{"formula": "molecule of O2 occupying an interstice in an amorphous oxide of In and Zn in the atomic ratio 1:1", "case": "at a site beside a void where it rests at charge 0 as a triplet O2 molecule, with O bonded to In at 2.58 Å, and O bonded to Zn at 2.19 Å, Fermi level at the conduction band minimum, against O2 gas", "xc": "r2SCAN meta-GGA", "remark": "a learned potential made the glass; not checked against measurements, and a related check on crystals missed; without dispersion; one site in one model; includes a lasting rearrangement of the glass", "E_form, charge state -1 [eV]": 0.85}
{"formula": "hydroxylated m-HfO2(-111) (2.3 terminal OH and 2.3 μ-OH per nm²)", "case": "band of the O-H stretch of hydrogen-bonded OH bonded to two Hf (the 2nd highest in wavenumber of 3 such; one mode per cell) at the reacting site after the step O-H* + TaCl5 → O-TaCl4* + HCl, 1.3 nm² per periodic cell", "xc": "r²SCAN+rVV10", "remark": "such values missed their lab check in r2SCAN+rVV10; the product may have lower forms; rough for a hydrogen-bonded group", "ν_anh (Morse estimate) [cm-1]": 3069}
{"formula": "dissociation step Mo(NH3)P(PF3)(ad) → MoP(PF3)(ad) + NH3(ad) on β-Mo2N(001) with mixed Mo/N termination", "xc": "rev-vdW-DF2", "remark": "this method puts whole depositions too far uphill; the program warned about an electronic state", "ΔE_rxn (species adsorbed separately) [eV]": 0.01}
{"formula": "amorphous form of InGaZnO4", "case": "O atom (bonded to 2 In and 1 Ga; to 2 In, 1 Ga and 1 Zn without the defect; 1.91 Å from the defect) at an O vacancy (charge +2; the missing O was bonded to 2 In and 2 Ga; nearest metals In at 2.2 Å, Ga at 2.3 Å, Ga at 2.4 Å, In at 2.7 Å and Ga at 3.3 Å)", "xc": "r2SCAN meta-GGA", "remark": "such values missed their lab check; a learned potential made the glass", "¹⁷O quadrupolar coupling constant C_Q [MHz]": 3.89, "η_Q": 0.89}
{"formula": "MgCl2 (10-14) surface", "case": "reaction Mg(PF3)* + 2 Cl* → Mg vacancy + MgCl2(PF3)(g) at a top Mg atom (originally bonded to 5 Cl), 1.56 nm² slab cell", "xc": "ωB97M-V//r²SCAN+rVV10", "remark": "not checked against measurements", "ΔE_des of the etch product [eV]": 3.52}
{"formula": "elementary step Ni(PF3)4* → Ni(PF3)3* + PF3* on NiSi(111) (Ni/Si termination) precovered with 2.6 N(CH3)2 per nm²", "case": "slab cell with a surface area of 1.54 nm²", "xc": "harmonic transition-state theory on RPBE//rev-vdW-DF2", "remark": "no saddle was found on the path; may be too fast, as any rise to the separated fragments isn't counted; the reactant is unbound in this method, so this means little", "log10 of the rate constant of the forward reaction in s⁻¹ at 200 °C": -1.9, "log10 of the rate constant of the forward reaction in s⁻¹ at 300 °C": 1.0, "log10 of the rate constant of the forward reaction in s⁻¹ at 400 °C": 3.1}
{"formula": "homogeneous gas reaction RhH(CO)4 + GeH2 → Rh(GeH3)(CO)4 (bond insertion)", "xc": "PW6B95-D3(BJ)//ωB97X-D3(BJ)", "remark": "the same calculation in ωB97M-V missed its lab check on activation energies; a lower saddle may exist", "ΔH‡(298 K) relative to separated reactants on the singlet surface [kJ mol⁻¹]": -48.6}
{"formula": "dissociation of adsorbed Zr(CH3O)(CH3) into adsorbed Zr(CH3) and CH3O on Si-terminated ZrSi2(021) (lattice parameters c < a < b)", "xc": "RPBE//rev-vdW-DF2", "remark": "the barrier may be too low, as DFT didn't follow the whole path", "activation barrier relative to the adsorbed reactant [eV]": 0.78}
{"formula": "alpha-quartz SiO2", "case": "complex of a F-for-O substitution and a C-for-Si substitution, spin state with total moment 0 μB for defect charge +1 and 1 μB for defect charge 0, metastable form of the defect at charge 0", "xc": "HISS", "remark": "such values missed their lab check", "photon energy of vertical emission on electron capture at charge +1, if radiative [eV]": 1.08, "vertical electron photoionization energy of the defect in charge state 0 [eV]": 5.86, "E_em for hole capture at q = 0 (vertical, if radiative) [eV]": 3.12, "vertical optical ionization energy, hole to the valence band, initial charge state +1 [eV]": 7.90}
{"formula": "reaction RhCl(CO)2* → RhCl(CO)* + CO* on Si-terminated MnP-type RhSi(011) (axes b < a < c) precovered with 20.2 Rh per nm²", "case": "slab cell with a surface area of 1.58 nm²", "xc": "harmonic transition-state theory on rev-vdW-DF2", "remark": "this method missed its lab check on clean surfaces' barriers; the surface itself rearranges; may be too fast, as any rise to the separated fragments isn't counted", "log10 γ at 300 °C, γ = reaction probability per gas-surface collision": 0.0}
{"formula": "bare copper (100) substrate", "case": "band of the umbrella of CH3 bonded to Si (3 modes per cell) at the reacting site after the step SiMe3(NMe2) → SiMe3* + NMe2*, 1.0 nm² per periodic cell", "xc": "r²SCAN+rVV10", "remark": "such values missed their lab check in r2SCAN+rVV10; the product may have lower forms", "harmonic vibrational frequency (intensity-weighted average) [cm-1]": 1250, "harmonic wavenumber ν̃ of the deuterated analogue (D instead of H) [cm-1]": 973}
{"formula": "In-Ga-Zn oxide (amorphous, 1:2:1 metal atomic ratio)", "case": "H atom (of a hydroxyl; nearest O at 1.000 and 1.65 Å; its O has Ga at 1.88 Å (which has 4 O), In at 2.21 Å (6 O)) at interstitial H (charge +1; as a hydroxyl; nearest metals Ga at 2.3 Å, In at 2.6 Å, Ga at 2.8 Å, Ga at 2.8 Å and Ga at 2.9 Å)", "xc": "HSE06 on r²SCAN geometries", "remark": "such values missed their lab check, which had only other elements; a learned potential made the glass", "²H quadrupole coupling C_Q (eQV_zz/h) [MHz]": 0.196, "η_Q": 0.09}
{"formula": "gaseous Ge(OH)(iPr-amd)", "case": "name: (N,N'-diisopropylacetamidinato)(hydroxo)germanium", "xc": "binary-encounter-Bethe (BEB) theory on Hartree-Fock orbitals with an ωB97M-V threshold", "remark": "not checked against measurements", "total EI cross section (50 eV) [Å²]": 26.7, "total EI cross section (70 eV) [Å²]": 28.6, "total EI cross section (100 eV) [Å²]": 28.1, "total EI cross section (200 eV) [Å²]": 22.5, "total EI cross section (500 eV) [Å²]": 13.2, "total EI cross section (1000 eV) [Å²]": 8.04}
{"formula": "Ge", "case": "complex of a vacancy and substitutional C, at the measured lattice, charge -3, spin 1/2, about Cs symmetry, nucleus: Ge with 4 Ge at 2.45 to 2.46 Å, 5.81 Å from the atom with the most spin", "xc": "HSE06 hybrid DFT", "remark": "the isotropic part lacks core polarization", "isotropic ⁷³Ge hyperfine constant [MHz]": -2.23, "uniaxial part (A∥ − A_iso)/2 of the Ge-73 hyperfine tensor [MHz]": -0.79}
{"formula": "In-Ga-Zn oxide (amorphous, 2:3:1 metal atomic ratio)", "case": "O atom (bonded to 1 In and 2 Ga at 1.85 to 2.16 Å), defect-free, melt-quenched sample 7", "xc": "r²SCAN with semicore states", "remark": "such values missed their lab check; a learned potential made the glass", "¹⁷O quadrupolar coupling constant C_Q [MHz]": 5.43}
{"formula": "an O vacancy with added 2 F near the interface of SiO2 on Si(001) (model 2)", "case": "1.4 Å into the amorphous SiO2 from interface 1", "xc": "HISS", "remark": "one site in one model; shallow levels aren't counted", "q for all E_F within the Si band gap [e]": 0.00}